{"formula": "clean Co(0001)", "case": "recoil ejection of Co from the surface, recoil direction 50° off the outward surface normal, random unblocked azimuth, given to an outermost Co atom with 9 Co-Co bonds to the surface, 0.63 nm² supercell, 0 K", "xc": "r²SCAN", "mean d_Co-Co to the surface prior to the kick [Å]": 2.44, "QTAIM charge of the kicked Co atom prior to the kick [e]": -0.02, "mean Bader charge on the bonded Co neighbors before the kick [e]": -0.01}